First-principles data

Within HSE06 hybrid DFT, the (010) surface of monoclinic ScAlO3 (space group P21/m) (slab thickness = 9.7 Å) is found to have a calculated band gap of 4.97 eV.
Ag3AuCu2Ga4 (space group Amm2) was studied in HSE06 hybrid DFT, where its calculated band gap equals 0.00 eV.
Within HSE06 hybrid DFT, orthorhombic Ag2CdSiS2Te2 (space group Fmm2) is found to have a calculated band gap of 0.91 eV.
The (10-11) surface of rhombohedral V4Cr (space group R-3m) (slab thickness = 10.3 Å) was studied in HSE06 hybrid DFT, where its calculated band gap equals 0.00 eV.
Within AM05, TaNb3Mn2Ru6 (space group I4mm) is found to have a calculated band gap of 0.00 eV.
The (110) surface of cubic CuGaGe (space group F-43m) (slab thickness = 4.1 Å) was studied in HISS+SOC, where its calculated band gap equals 0.00 eV.
orthorhombic Ca2SiTe4 (space group Cmmm) was studied in PBEsol+D3(BJ), where its calculated band gap equals 0.00 eV.
Within HSE06 hybrid DFT, the (11-20) surface of trigonal RbTlZn2Sb2 (space group P-3m1) (slab thickness = 6.8 Å) is found to have a calculated band gap of 0.95 eV.